Computed values

formula, system, functional, remark, "log10 of the equilibrium fractional coverage by the intact molecule, ignoring reactions (250 °C)"
amorphous SiO2 with 4.1 OH per nm², "tetrakis(dimethylamido)hafnium adsorbed on a full inhibitor layer of CF3COOH (bound by CF3COOH + OH* → C2O2F3* + H2O; 3.4 per nm²), 1.45 nm² cell, gas at 10 Pa", transition-state theory on r2SCAN+rVV10, not checked against measurements; one patch of a glass that a learned potential made; the slab has a lower form; with estimated vibrations, -12.9